DFT results

compound & space group & case & method & remark & ionisation energy [eV] \\
\hline
ScBi$_2$S$_4$Cl & C2/m, #12 & (010)-oriented surface, slab thickness = 5.9 Å & vdW-DF-cx & - & 5.23 \\
Pb$_4$GeTe$_5$ & R$\bar{3}$m, #166 & (11$\bar{2}$0)-oriented surface, slab thickness = 4.5 Å & PBEsol & - & 4.63 \\
Al$_2$SbBi & - & (110) surface slab, thickness ≈ 9 Å, As substituted for the outermost Bi & r²SCAN & - & 5.04 \\
ZnBr2 & I-42d & (110) surface, 10.2 Å film & r²SCAN & - & 7.38 \\
Pb5Se2Te3 & I4/mmm & (100) surface, 8.9 Å film & r²SCAN & - & 4.82 \\
AgZnInSe$_3$ & Cm, #8 & (010)-oriented surface, slab thickness = 4.1 Å & HSE06 & - & 6.08 \\
RbAlPH & P6$_3$mc, #186 & (11$\bar{2}$0)-oriented surface, slab thickness = 9.9 Å & HSE03 & - & 3.74 \\
TaTi$_2$O$_6$ & P4$_2$/mnm, #136 & (001)-oriented surface, slab thickness = 17.9 Å & PBEsol & - & 3.83 \\
Bi$_2$Te$_3$ (bismuth telluride) & - & neutral missing Te atom (site 3 of 3) in a sheet, 30-atom supercell & r2SCAN+D3(BJ) & - & 4.95 \\
Cs$_2$AgVS$_4$ & Fddd, #70 & (010)-oriented surface, slab thickness = 17.4 Å & r²SCAN & - & 4.60 \\
SnGe$_4$S$_3$Te$_2$ & R3m, #160 & (11$\bar{2}$0)-oriented surface, slab thickness = 6.0 Å & HSE06 & - & 4.84 \\
MgBiO$_3$ & R$\bar{3}$, #148 & (11$\bar{2}$0)-oriented surface, slab thickness = 11.1 Å & r²SCAN & - & 6.09 \\
Bi$_2$SSe$_2$ & Pnma, #62 & (001)-oriented surface, slab thickness = 11.2 Å & PBEsol & - & 5.40 \\
GdTlSe$_2$ & R$\bar{3}$m, #166 & (11$\bar{2}$0)-oriented surface, slab thickness = 6.2 Å & HSE06 & - & 4.38 \\
Pb$_3$CdTe$_4$ & R$\bar{3}$m, #166 & (11$\bar{2}$0)-oriented surface, slab thickness = 9.0 Å & PBEsol & - & 4.81 \\
Ge$_2$PtSe$_2$Te$_2$ & - & 2D sheet & PBEsol & - & 5.40 \\
BaSnS$_3$ & Pnma, #62 & (010)-oriented surface, slab thickness = 3.9 Å & HSE06 & - & 7.05 \\
SrSn2Se3 & P-3m1 & (10-10) surface, 3.7 Å film & HSEsol & - & 5.02 \\
InBr3 & C2/m & sheet, 1 layer & rev-vdW-DF2 & - & 7.42 \\
Ga5P3As2 & Imm2 & (100) surface, 3.9 Å film & r²SCAN & - & 5.68 \\
Fr$_2$Na$_3$I$_5$ & C2/m, #12 & (010)-oriented surface, slab thickness = 7.4 Å & PBEsol & - & 4.98 \\
KMnF$_4$ (potassium tetrafluoromanganate(III)) & P2$_1$/c, #14 & (010)-oriented surface, slab thickness = 7.7 Å & r²SCAN & - & 5.83 \\
In$_2$TeSe & P$\bar{3}$m1, #164 & 2D sheet, 1L nanosheet & PBEsol+D3(BJ) & doubtful & 5.42 \\
Pt$_2$SSe$_2$Te & P2$_1$, #4 & 2D sheet, 2 layers thick & HSE06 & doubtful & 6.18 \\
AlAsO4 & Cmmm & (100) surface, 6.0 Å film & r²SCAN & - & 8.31 \\
AgSbSe & Pnma & (010) surface, 6.4 Å film & HSE06 & - & 5.35 \\
Sr$_4$BiBr$_5$ & C2/m, #12 & (100)-oriented surface, slab thickness = 9.2 Å & r²SCAN & - & 3.52 \\
SrWO$_4$ (strontium tungstate) & P2/c, #13 & (010)-oriented surface, slab thickness = 17.3 Å & HSE06 & - & 8.06 \\
NiTi$_2$O$_5$ & Cmcm, #63 & (001)-oriented surface, slab thickness = 9.8 Å & r2SCAN+rVV10 & - & 5.24 \\
LiAlSe2 (1 1 0) surface & I-42d & thickness t = 10.3 Å & r²SCAN & - & 6.34 \\
PbCd$_2$Se$_3$ & C2/c, #15 & (010)-oriented surface, slab thickness = 6.2 Å & TM & - & 4.54 \\
InAl$_3$As$_2$Sb$_2$ & P3m1, #156 & (11$\bar{2}$0)-oriented surface, slab thickness = 10.6 Å & LDA & - & 5.02 \\